Relaxed structures from a DFT study of interstitial C near the interface of SiO2 on the polar faces of 4H-SiC (model 3)

They can include metastable forms and reference structures, such as a clean host or a free molecule. Learned potentials proposed many of the starting structures, and made any amorphous part.

A periodic cell (C92H8O62Si119, charge -2), relaxed in HSE06:
281
Lattice="11.0972 0 0 -0.4268 11.089 0 -0.2774 0.1456 26.3739" pbc="T T T"
C 4.11 4.502 0.605
C 3.264 7.491 0.583
C 8.021 0.797 0.678
C 5.019 1.534 0.701
C 1.947 2.19 0.746
C 10.12 3.021 0.73
C 7.124 3.774 0.678
C 1.144 5.228 0.744
C 5.498 9.653 0.68
C 0.029 0.062 0.75
C 9.287 5.977 0.788
C 6.302 6.718 0.759
C 0.325 8.182 0.789
C 8.503 8.988 0.814
C 2.404 10.42 0.831
Si 3.704 2.759 1.242
Si 9.762 1.274 1.283
Si 6.726 2.037 1.317
Si 0.717 3.505 1.343
Si 8.839 4.252 1.325
Si 5.837 4.99 1.307
Si 2.856 5.748 1.269
Si 5.001 7.948 1.304
Si 4.178 10.893 1.288
Si -0.114 6.464 1.37
Si 8.019 7.213 1.351
Si 2.021 8.667 1.374
Si 10.22 9.454 1.411
Si 7.166 10.19 1.373
Si 1.618 0.553 1.624
C 9.723 1.284 3.196
C 6.72 2.031 3.196
C 3.715 2.769 3.16
C 0.74 3.506 3.226
C 8.847 4.245 3.21
C 5.85 4.988 3.189
C 2.878 5.738 3.172
C -0.104 6.467 3.245
C 8.008 7.224 3.226
C 5.001 7.949 3.193
C 7.159 10.171 3.236
C 4.162 10.896 3.193
C 2.034 8.674 3.253
C 10.17 9.434 3.279
C 1.608 0.552 3.408
Si 6.295 0.306 3.85
Si 8.432 2.518 3.84
Si 5.429 3.264 3.822
Si 2.452 4.009 3.831
Si 7.569 5.483 3.839
Si 4.577 6.223 3.833
Si 3.339 1.057 3.887
Si 0.304 1.801 3.909
Si 10.558 4.744 3.862
Si 1.604 6.952 3.87
Si 9.719 7.703 3.879
Si 6.716 8.44 3.851
Si 3.737 9.178 3.862
Si 0.762 9.893 3.944
Si 8.873 10.661 3.875
C 6.298 0.304 5.731
C 8.433 2.52 5.726
C 5.439 3.264 5.71
C 2.459 4.007 5.723
C 10.567 4.747 5.743
C 7.573 5.483 5.723
C 4.584 6.224 5.719
C 6.717 8.437 5.733
C 3.737 9.184 5.746
C 3.328 1.054 5.761
C 0.316 1.794 5.777
C 1.609 6.959 5.751
C 9.716 7.702 5.756
C 0.759 9.908 5.805
C 8.866 10.656 5.754
Si 1.611 0.56 6.402
Si 9.708 1.293 6.388
Si 6.72 2.031 6.354
Si 3.741 2.781 6.374
Si 0.753 3.522 6.385
Si 8.858 4.251 6.36
Si 5.863 4.991 6.354
Si 2.885 5.728 6.375
Si -0.099 6.472 6.387
Si 8.004 7.208 6.367
Si 5.011 7.945 6.372
Si 2.039 8.677 6.408
Si 10.141 9.421 6.408
Si 7.153 10.159 6.373
Si 4.171 10.905 6.387
C 9.713 1.289 8.249
C 6.719 2.029 8.222
C 3.735 2.778 8.242
C 8.866 4.256 8.226
C 5.862 4.991 8.225
C 2.882 5.732 8.25
C 8.012 7.212 8.235
C 5.008 7.943 8.244
C 7.156 10.154 8.245
C 1.609 0.56 8.277
C 0.758 3.521 8.257
C -0.092 6.482 8.261
C 2.037 8.683 8.282
C 10.145 9.425 8.278
C 4.166 10.904 8.256
Si 10.994 0.063 8.917
Si 8.002 0.797 8.875
Si 5.011 1.549 8.892
Si 2.038 2.29 8.915
Si 10.141 3.016 8.88
Si 7.154 3.758 8.852
Si 4.151 4.496 8.892
Si 1.179 5.245 8.906
Si 9.296 5.985 8.88
Si 6.306 6.72 8.866
Si 3.306 7.445 8.919
Si 0.33 8.204 8.938
Si 8.443 8.928 8.913
Si 5.446 9.667 8.884
Si 2.462 10.41 8.915
C 7.996 0.791 10.735
C 10.138 3.008 10.743
C 7.158 3.762 10.702
C 9.316 5.993 10.744
C 6.314 6.726 10.721
C -0.101 0.066 10.797
C 5.007 1.549 10.766
C 2.041 2.296 10.796
C 4.141 4.498 10.761
C 1.173 5.249 10.787
C 3.297 7.44 10.813
C 0.341 8.219 10.839
C 8.457 8.923 10.801
C 5.444 9.661 10.752
C 2.465 10.411 10.796
Si 5.875 4.992 11.321
Si 1.612 0.567 11.417
Si 9.682 1.291 11.406
Si 6.725 2.051 11.369
Si 0.732 3.521 11.399
Si 8.863 4.267 11.352
Si -0.091 6.487 11.443
Si 8.022 7.171 11.423
Si 5.026 7.928 11.377
Si 7.158 10.156 11.38
Si 4.181 10.905 11.396
Si 3.76 2.79 11.482
Si 2.869 5.705 11.464
Si 2.053 8.702 11.487
Si 10.152 9.449 11.493
C 5.834 5.029 13.104
C 6.752 2.027 13.181
C 8.9 4.273 13.156
C 5.026 7.905 13.235
C 7.143 10.125 13.24
C 1.626 0.587 13.288
C 9.668 1.269 13.272
C 0.709 3.528 13.27
C -0.062 6.506 13.333
C 8.032 7.139 13.301
C 4.199 10.893 13.269
C 3.781 2.792 13.396
C 2.849 5.688 13.403
C 2.087 8.724 13.423
C 10.168 9.465 13.441
Si 6.335 0.355 13.789
Si 0.255 1.791 13.79
Si 4.618 6.159 13.831
Si 6.752 8.36 13.799
Si 3.372 1.052 13.881
Si 10.509 4.779 13.862
Si 7.496 5.276 13.908
Si 8.406 2.605 13.954
Si 5.702 3.389 13.991
Si 2.397 3.91 14
Si 1.632 6.992 14.015
Si 9.704 7.691 13.96
Si 3.866 9.173 13.953
Si 0.813 10.004 14.038
Si 8.792 10.672 13.95
C 7.076 3.963 15.192
O 6.384 0.416 15.422
O 0.144 1.827 15.407
H 9.689 7.67 15.442
O 6.71 8.233 15.421
O 3.414 0.864 15.511
O 10.387 5 15.498
O 4.72 6.046 15.453
C 8.072 3.064 15.631
O 2.059 3.642 15.643
O 4.226 9.111 15.59
O 8.472 10.661 15.587
O 1.699 7.146 15.67
O 1.023 10.252 15.691
Si 7.125 11.042 16.427
Si 1.021 2.651 16.466
Si 5.568 8.704 16.459
Si 2.396 0.191 16.559
H 8.518 2.969 16.605
Si 4.697 6.042 17.041
Si 10.536 4.896 17.08
Si 1.844 6.743 17.226
O 1.709 1.466 17.319
O 6.344 9.867 17.272
O -0.007 3.42 17.454
O 3.174 5.908 17.525
O 5.249 7.503 17.499
O 7.97 0.99 17.571
O 0.613 5.838 17.63
O 5.455 4.838 17.782
O 2.712 10.559 17.8
O 9.339 5.497 18.016
O 1.805 7.889 18.384
Si 7.587 1.606 18.966
O 7.009 3.111 18.957
Si 5.729 4.072 19.153
Si 9.637 6.272 19.421
O 10.511 7.656 19.447
Si 2.583 10.537 19.404
O 6.506 0.663 19.737
O 4.479 3.165 19.659
Si 0.916 8.229 19.695
O 8.964 1.616 19.828
O 1.165 9.837 19.842
O 3.831 9.617 19.916
O 8.191 6.703 19.992
O 3.072 0.931 20.076
O 6.035 5.184 20.297
O 10.388 5.177 20.378
O 5.875 7.851 20.512
Si 6.785 6.536 20.745
Si 3.851 2.171 20.77
Si 4.777 8.925 21.024
O 1.374 7.629 21.151
Si 6.261 0.589 21.335
Si 9.021 1.696 21.42
O 5.005 1.526 21.714
O 2.918 3.043 21.763
Si 10.344 4.491 21.829
O 5.57 10.14 21.769
O 9.399 3.187 21.869
O 10.107 0.671 22.031
O 7.583 1.224 22.027
O 3.819 8.119 22.04
O 2.781 5.696 22.096
O 7.119 6.359 22.331
Si 2.47 7.278 22.282
O 0.689 4.133 22.439
Si 2.289 4.249 22.619
O 9.652 5.546 22.82
O 8.748 9.639 23.275
Si 8.242 5.99 23.415
Si 9.492 11.065 23.463
O 2.024 7.601 23.849
O -0.135 11.04 24.128
O 2.698 4.192 24.205
O 8.639 7.277 24.29
Si 8.053 8.743 24.428
O 9.016 0.823 24.491
O 7.734 4.925 24.491
O 6.448 8.64 24.531
O 5.262 4.119 24.619
O 7.143 2.439 24.675
O 3.96 9.111 24.691
O 5.944 11.118 24.684
O 4.071 6.402 24.762
Si 3.167 7.731 25.047
Si 3.903 4.821 25.112
Si 7.579 1.001 25.206
Si 6.744 3.884 25.203
Si 5.377 9.685 25.204
Si 0.814 0.406 25.576
O 1.355 1.976 25.719
O 8.541 9.415 25.802
O 1.738 10.568 25.797
H 4.749 1.663 25.978
H 9.878 3.189 26.007
H 0.814 5.365 26.02
H 6.043 6.864 26.039
H 9.039 6.14 26.074
H 0.046 8.34 26.067

A periodic cell (C92H8O62Si119, charge -2), relaxed in HSE06:
281
Lattice="11.0972 0 0 -0.4268 11.089 0 -0.2774 0.1456 26.3739" pbc="T T T"
C 4.117 4.496 0.606
C 3.274 7.485 0.582
C 0.037 0.057 0.75
C 8.031 0.791 0.675
C 5.027 1.528 0.702
C 1.955 2.185 0.748
C 10.128 3.016 0.731
C 7.131 3.766 0.681
C 1.152 5.223 0.746
C 5.508 9.647 0.679
C 9.295 5.97 0.795
C 6.311 6.711 0.761
C 0.332 8.175 0.791
C 8.512 8.984 0.816
C 2.411 10.413 0.83
Si 3.711 2.753 1.243
Si 9.771 1.268 1.282
Si 6.734 2.03 1.316
Si 0.725 3.5 1.344
Si 8.846 4.246 1.328
Si 5.844 4.984 1.309
Si 2.863 5.742 1.27
Si 5.01 7.942 1.304
Si 4.186 10.886 1.286
Si -0.106 6.458 1.374
Si 8.028 7.207 1.351
Si 2.03 8.659 1.373
Si 10.229 9.448 1.412
Si 7.175 10.185 1.373
Si 1.626 0.547 1.624
C 9.729 1.279 3.195
C 6.726 2.025 3.196
C 3.721 2.764 3.161
C 0.746 3.501 3.228
C 8.853 4.239 3.213
C 5.856 4.982 3.191
C 2.884 5.732 3.174
C -0.098 6.461 3.249
C 8.015 7.218 3.227
C 5.008 7.942 3.193
C 7.165 10.165 3.236
C 4.167 10.89 3.192
C 2.041 8.666 3.253
C 10.178 9.428 3.28
C 1.615 0.546 3.407
Si 6.3 0.302 3.848
Si 8.438 2.512 3.84
Si 5.435 3.259 3.823
Si 2.458 4.004 3.833
Si 7.574 5.477 3.841
Si 4.582 6.217 3.836
Si 3.345 1.052 3.888
Si 0.311 1.796 3.908
Si 10.563 4.738 3.865
Si 1.611 6.945 3.874
Si 9.725 7.697 3.881
Si 6.722 8.433 3.85
Si 3.743 9.17 3.862
Si 0.77 9.887 3.943
Si 8.88 10.656 3.873
C 6.3 0.301 5.729
C 8.436 2.515 5.726
C 5.441 3.26 5.711
C 2.462 4.003 5.727
C 10.57 4.741 5.748
C 7.576 5.477 5.726
C 4.587 6.218 5.723
C 6.722 8.429 5.732
C 3.742 9.175 5.747
C 3.332 1.05 5.762
C 0.322 1.791 5.776
C 1.613 6.951 5.757
C 9.72 7.696 5.76
C 0.767 9.902 5.802
C 8.871 10.652 5.752
Si 1.614 0.556 6.4
Si 9.713 1.29 6.384
Si 6.723 2.029 6.354
Si 3.744 2.779 6.377
Si 0.755 3.517 6.389
Si 8.861 4.245 6.364
Si 5.867 4.985 6.358
Si 2.89 5.721 6.383
Si -0.096 6.466 6.393
Si 8.007 7.2 6.373
Si 5.016 7.936 6.375
Si 2.044 8.67 6.41
Si 10.149 9.417 6.402
Si 7.155 10.154 6.363
Si 4.173 10.898 6.383
C 9.718 1.288 8.244
C 6.721 2.03 8.223
C 3.737 2.779 8.248
C 8.867 4.251 8.231
C 5.865 4.985 8.23
C 8.014 7.204 8.243
C 5.012 7.932 8.249
C 7.154 10.15 8.227
C 1.61 0.557 8.275
C 0.758 3.518 8.263
C 2.888 5.723 8.262
C -0.09 6.475 8.268
C 2.038 8.675 8.285
C 10.154 9.423 8.269
C 4.164 10.895 8.251
Si 10.993 0.061 8.914
Si 8.007 0.79 8.855
Si 5.01 1.54 8.878
Si 2.037 2.286 8.913
Si 10.139 3.014 8.889
Si 7.157 3.762 8.864
Si 4.164 4.495 8.913
Si 1.183 5.241 8.917
Si 9.299 5.974 8.894
Si 6.306 6.705 8.881
Si 3.308 7.439 8.925
Si 0.329 8.197 8.94
Si 8.448 8.932 8.89
Si 5.448 9.658 8.876
Si 2.459 10.403 8.912
C 8.001 0.784 10.705
C 5 1.536 10.746
C 7.16 3.763 10.718
C 6.312 6.705 10.743
C 5.445 9.649 10.744
C -0.107 0.069 10.796
C 2.035 2.29 10.796
C 10.134 3.011 10.755
C 4.162 4.497 10.796
C 1.178 5.245 10.801
C 9.314 5.978 10.761
C 3.297 7.434 10.82
C 0.336 8.21 10.844
C 8.464 8.938 10.754
C 2.456 10.404 10.794
Si 6.731 2.036 11.316
Si 7.165 10.152 11.348
Si 1.601 0.561 11.415
Si 9.669 1.297 11.404
Si 0.728 3.519 11.402
Si 8.848 4.257 11.408
Si 5.905 4.98 11.418
Si 8.027 7.196 11.389
Si 5.027 7.915 11.383
Si 4.176 10.891 11.378
Si 3.749 2.778 11.453
Si 2.876 5.7 11.482
Si -0.097 6.478 11.46
Si 2.047 8.693 11.488
Si 10.146 9.447 11.481
C 6.715 2.012 13.111
C 8.853 4.266 13.231
C 5.892 4.964 13.24
C 8.044 7.233 13.204
C 5.028 7.884 13.24
C 7.145 10.139 13.202
C 4.188 10.879 13.247
C 1.601 0.585 13.291
C 9.631 1.287 13.284
C 0.697 3.527 13.27
C 3.74 2.766 13.372
C 2.86 5.679 13.425
C -0.078 6.492 13.364
C 2.078 8.715 13.422
C 10.167 9.473 13.428
Si 6.328 0.336 13.753
Si 0.23 1.798 13.802
Si 6.755 8.386 13.771
Si 3.35 1.02 13.874
Si 8.308 2.596 13.908
Si 5.533 3.24 13.912
Si 10.488 4.763 13.895
Si 4.647 6.133 13.881
Si 9.68 7.706 13.947
Si 3.861 9.157 13.947
Si 8.786 10.669 13.939
Si 2.377 3.908 14.007
Si 1.632 6.983 14.029
Si 0.8 9.994 14.032
Si 7.603 5.514 14.124
O 6.406 0.348 15.377
O 0.086 1.865 15.418
H 9.618 7.664 15.428
O 6.707 8.315 15.397
O 3.407 0.834 15.497
O 10.389 4.84 15.541
O 4.725 6.062 15.501
C 7.506 3.063 15.604
C 6.184 3.272 15.614
O 2.056 3.616 15.645
O 4.212 9.134 15.58
O 8.486 10.668 15.577
O 1.72 7.146 15.682
O 1.007 10.237 15.684
Si 5.563 8.748 16.447
Si 7.134 11.03 16.417
Si 1.013 2.639 16.48
H 8.148 3.288 16.455
Si 2.394 0.162 16.551
Si 10.567 4.87 17.125
Si 4.724 6.083 17.09
Si 1.871 6.743 17.238
O 1.695 1.431 17.3
O 6.35 9.892 17.291
O 7.974 1.061 17.491
O 0.032 3.401 17.523
O 5.226 7.574 17.499
O 0.632 5.841 17.62
O 3.195 5.907 17.555
O 2.713 10.538 17.791
O 5.542 5.008 17.937
O 9.365 5.47 18.045
O 1.812 7.888 18.394
Si 7.61 1.618 18.924
O 7.054 3.129 18.978
Si 5.776 4.088 19.208
Si 9.644 6.27 19.44
O 10.514 7.657 19.449
Si 2.591 10.531 19.397
O 4.51 3.167 19.648
O 6.533 0.658 19.685
Si 0.92 8.229 19.702
O 8.993 1.577 19.783
O 1.172 9.838 19.845
O 3.837 9.608 19.908
O 8.193 6.688 20.001
O 3.086 0.933 20.051
O 6.096 5.111 20.438
O 10.412 5.196 20.405
O 5.859 7.799 20.504
Si 3.876 2.167 20.75
Si 6.801 6.515 20.784
Si 4.787 8.904 21.006
O 1.376 7.629 21.158
Si 6.288 0.57 21.284
Si 9.047 1.67 21.377
O 5.03 1.498 21.678
O 5.609 10.119 21.722
O 2.953 3.038 21.756
O 9.425 3.162 21.825
Si 10.362 4.47 21.835
O 10.124 0.649 22.011
O 7.606 1.206 21.983
O 3.823 8.124 22.038
O 2.787 5.693 22.094
Si 2.478 7.275 22.282
O 0.709 4.106 22.434
O 7.165 6.427 22.371
Si 2.309 4.238 22.611
O 9.664 5.496 22.853
O 8.769 9.627 23.276
Si 8.273 5.995 23.444
Si 9.505 11.059 23.451
O 2.037 7.595 23.852
O -0.124 11.043 24.123
O 2.711 4.183 24.2
O 8.695 7.275 24.32
Si 8.081 8.735 24.434
O 9.025 0.818 24.474
O 7.727 4.94 24.511
O 6.475 8.627 24.538
O 5.267 4.101 24.624
O 7.163 2.438 24.673
O 3.982 9.098 24.689
O 5.959 11.107 24.68
O 4.083 6.391 24.762
Si 3.181 7.722 25.046
Si 3.912 4.811 25.112
Si 7.593 0.995 25.199
Si 6.751 3.877 25.207
Si 5.398 9.673 25.203
Si 0.822 0.401 25.574
O 1.364 1.971 25.721
O 8.554 9.424 25.807
O 1.745 10.561 25.796
H 4.756 1.657 25.978
H 9.885 3.186 26.008
H 0.82 5.361 26.022
H 6.052 6.856 26.041
H 9.05 6.133 26.081
H 0.052 8.33 26.069

A periodic cell (C91H8O62Si119), relaxed in r2SCAN:
280
Lattice="11.0972 0 0 -0.4268 11.089 0 -0.2774 0.1456 26.3739" pbc="T T T"
C 4.115 4.508 0.601
C 3.27 7.496 0.581
C 0.034 0.066 0.739
C 8.028 0.802 0.662
C 5.024 1.538 0.693
C 1.954 2.197 0.746
C 10.125 3.026 0.72
C 7.126 3.774 0.672
C 1.15 5.234 0.738
C 5.505 9.658 0.667
C 9.292 5.98 0.781
C 6.307 6.72 0.752
C 0.33 8.185 0.782
C 8.507 8.993 0.81
C 2.411 10.422 0.833
Si 3.711 2.764 1.229
Si 9.768 1.276 1.265
Si 6.733 2.038 1.303
Si 0.722 3.511 1.329
Si 8.842 4.255 1.31
Si 5.843 4.993 1.298
Si 2.861 5.752 1.26
Si 8.024 7.216 1.335
Si 5.008 7.953 1.292
Si 4.185 10.896 1.273
Si -0.11 6.469 1.358
Si 2.026 8.669 1.364
Si 10.225 9.458 1.396
Si 7.171 10.197 1.357
Si 1.62 0.556 1.612
C 9.726 1.289 3.192
C 6.724 2.034 3.193
C 3.719 2.773 3.16
C 0.744 3.511 3.224
C 8.851 4.249 3.208
C 5.855 4.992 3.189
C 2.881 5.742 3.174
C -0.101 6.471 3.244
C 8.013 7.228 3.222
C 5.007 7.953 3.191
C 7.163 10.175 3.232
C 4.166 10.9 3.192
C 2.038 8.677 3.253
C 10.174 9.438 3.275
C 1.612 0.556 3.403
Si 6.298 0.311 3.842
Si 8.436 2.522 3.83
Si 5.434 3.268 3.815
Si 2.456 4.012 3.824
Si 7.573 5.487 3.831
Si 4.581 6.227 3.827
Si 6.721 8.444 3.841
Si 3.342 1.06 3.879
Si 0.308 1.805 3.9
Si 10.561 4.748 3.854
Si 1.608 6.955 3.865
Si 9.723 7.708 3.87
Si 3.741 9.181 3.854
Si 0.766 9.898 3.935
Si 8.877 10.666 3.864
C 6.299 0.31 5.738
C 8.434 2.524 5.733
C 5.441 3.268 5.719
C 2.461 4.01 5.733
C 7.576 5.487 5.73
C 4.587 6.228 5.727
C 6.721 8.441 5.738
C 3.329 1.058 5.768
C 0.318 1.799 5.782
C 10.569 4.75 5.751
C 1.611 6.961 5.76
C 9.719 7.706 5.762
C 3.74 9.187 5.752
C 0.763 9.913 5.808
C 8.868 10.661 5.759
Si 5.866 4.995 6.35
Si 1.611 0.565 6.398
Si 9.71 1.298 6.383
Si 6.722 2.037 6.352
Si 3.742 2.785 6.373
Si 0.754 3.525 6.384
Si 8.86 4.255 6.356
Si 2.888 5.731 6.375
Si -0.097 6.476 6.384
Si 8.007 7.212 6.364
Si 5.014 7.948 6.368
Si 2.041 8.681 6.404
Si 10.146 9.427 6.4
Si 7.155 10.165 6.365
Si 4.171 10.908 6.382
C 6.72 2.037 8.241
C 8.868 4.26 8.242
C 5.865 4.995 8.24
C 8.014 7.215 8.25
C 1.607 0.566 8.291
C 9.714 1.295 8.264
C 3.737 2.784 8.262
C 0.758 3.525 8.276
C 2.886 5.733 8.269
C -0.09 6.485 8.276
C 5.01 7.944 8.257
C 2.036 8.685 8.293
C 10.151 9.433 8.286
C 7.155 10.16 8.252
C 4.164 10.906 8.268
Si 10.992 0.069 8.92
Si 8.002 0.801 8.871
Si 5.01 1.548 8.888
Si 2.038 2.293 8.916
Si 10.142 3.021 8.885
Si 7.156 3.768 8.854
Si 4.159 4.503 8.9
Si 1.181 5.25 8.913
Si 9.301 5.987 8.882
Si 6.306 6.722 8.87
Si 3.306 7.45 8.922
Si 0.33 8.207 8.94
Si 8.448 8.937 8.898
Si 5.445 9.668 8.882
Si 2.457 10.412 8.915
C 7.163 3.776 10.732
C 6.315 6.726 10.749
C -0.109 0.077 10.826
C 7.994 0.797 10.751
C 5.006 1.546 10.786
C 2.039 2.299 10.823
C 10.139 3.015 10.773
C 4.157 4.503 10.804
C 1.176 5.252 10.813
C 9.318 5.994 10.77
C 3.296 7.443 10.832
C 8.463 8.939 10.791
C 5.442 9.659 10.766
C 2.452 10.414 10.808
C 0.336 8.221 10.862
Si 6.729 2.054 11.338
Si 1.607 0.568 11.437
Si 9.676 1.298 11.412
Si 0.738 3.53 11.417
Si 8.875 4.269 11.358
Si 5.883 5.004 11.352
Si 8.031 7.207 11.389
Si 5.019 7.929 11.392
Si 7.157 10.151 11.372
Si 4.166 10.89 11.398
Si 3.749 2.787 11.463
Si 2.869 5.714 11.482
Si -0.087 6.49 11.465
Si 2.047 8.704 11.499
Si 10.15 9.454 11.501
C 6.699 1.945 13.18
C 8.888 4.29 13.215
C 5.885 5.008 13.197
C 7.152 10.105 13.231
C 1.607 0.595 13.321
C 9.634 1.295 13.326
C 0.706 3.53 13.295
C 8.044 7.189 13.258
C 5.023 7.889 13.264
C 4.16 10.857 13.275
C 3.766 2.782 13.431
C 2.857 5.685 13.436
C -0.066 6.502 13.384
C 2.072 8.719 13.441
C 10.159 9.481 13.467
Si 6.293 0.242 13.79
Si 0.251 1.802 13.842
Si 8.37 2.622 13.819
Si 6.745 8.369 13.814
Si 3.358 1.018 13.92
Si 5.553 3.31 13.854
Si 10.53 4.782 13.915
Si 7.58 5.46 13.884
Si 4.618 6.158 13.881
Si 2.377 3.925 14.049
Si 1.64 6.999 14.05
Si 9.708 7.711 13.985
Si 3.842 9.143 13.995
Si 8.773 10.664 13.992
Si 0.806 10 14.071
C 6.913 2.707 14.836
O 6.316 0.172 15.406
H 7.578 5.466 15.358
O 6.712 8.239 15.436
O 3.416 0.855 15.542
O 0.079 1.879 15.452
O 10.278 4.841 15.546
O 4.786 5.916 15.485
H 9.639 7.655 15.465
O 4.208 9.057 15.63
O 8.453 10.694 15.621
O 2.049 3.635 15.681
O 1.75 7.165 15.691
O 1.016 10.248 15.717
Si 1.005 2.648 16.529
Si 5.575 8.699 16.503
Si 7.082 11.019 16.462
Si 2.402 0.171 16.6
Si 10.531 4.886 17.139
Si 4.712 6.006 17.085
O 1.694 1.443 17.339
Si 1.871 6.753 17.256
O 7.822 1.159 17.44
O 6.376 9.834 17.351
O 0.001 3.419 17.535
O 3.183 5.874 17.539
O 5.265 7.471 17.51
O 0.611 5.858 17.571
O 5.507 4.789 17.761
O 2.738 10.544 17.816
O 9.328 5.503 18.036
O 1.832 7.879 18.415
Si 7.57 1.622 18.942
O 7.052 3.149 19.036
Si 5.739 4.077 19.19
Si 9.635 6.292 19.45
O 10.511 7.674 19.42
Si 2.589 10.541 19.43
O 4.477 3.167 19.643
O 6.49 0.659 19.693
O 8.979 1.523 19.743
Si 0.913 8.241 19.715
O 1.156 9.852 19.832
O 3.828 9.613 19.93
O 8.188 6.7 20.019
O 3.074 0.943 20.075
O 5.99 5.229 20.296
O 10.439 5.208 20.366
O 5.881 7.878 20.505
Si 3.856 2.181 20.778
Si 6.772 6.558 20.771
Si 4.777 8.93 21.047
O 1.359 7.645 21.167
Si 6.271 0.591 21.31
Si 9.053 1.662 21.346
O 5.029 1.544 21.699
O 9.412 3.172 21.742
O 2.925 3.05 21.768
Si 10.348 4.479 21.804
O 5.572 10.153 21.775
O 10.137 0.66 21.992
O 7.612 1.218 21.971
O 2.764 5.697 22.091
O 3.821 8.111 22.051
Si 2.462 7.278 22.296
O 0.679 4.115 22.444
O 7.091 6.375 22.354
Si 2.279 4.249 22.628
O 9.617 5.511 22.788
O 8.739 9.651 23.249
Si 8.237 5.997 23.419
Si 9.504 11.069 23.435
O 2.013 7.603 23.859
O -0.125 11.031 24.108
O 2.685 4.2 24.214
O 8.673 7.287 24.272
Si 8.063 8.748 24.41
O 9.034 0.843 24.46
O 7.727 4.949 24.511
O 6.456 8.628 24.521
O 5.256 4.113 24.61
O 7.154 2.448 24.654
O 3.963 9.118 24.679
O 5.962 11.117 24.66
O 4.078 6.409 24.752
Si 3.169 7.738 25.043
Si 3.904 4.827 25.105
Si 7.596 1.006 25.181
Si 6.742 3.885 25.194
Si 5.387 9.685 25.184
Si 0.821 0.404 25.556
O 1.361 1.978 25.698
O 8.552 9.435 25.784
O 1.744 10.559 25.782
H 4.754 1.667 25.967
H 9.883 3.195 25.995
H 0.821 5.372 26.012
H 6.049 6.863 26.031
H 9.048 6.143 26.066
H 0.052 8.342 26.058
